compound  space group  case  method  result
AlNO4  P3_121  -  SevenNet-0 (machine-learned potential)  ΔHf -1.02 eV atom⁻¹
Ga2AlP3  I-4m2  -2.4% equibiaxial strain in (001)  PBE  volume per atom 20.3 Å³/atom